Formula  Space group  Theory  Relative change in magnetic moment per unit volumetric strain, (dM/M)/(dV/V)  Bulk modulus −V(∂P/∂V) [GPa]
Zr5FePb3  P63/mcm, #193  r2SCAN  1.07  105